Simulation summary

Rh3Cu3Ag (space group Cmcm)
functional: GGA-PBEsol
atomic volume: 13 Å³ per atom

TaVMoRu (space group P4mm), Re_Mo defect, site fraction 1/8
functional: SOGGA
mean density of states in a window of roughly ±0.4 eV centred on E_F: 0.633 states/eV per atom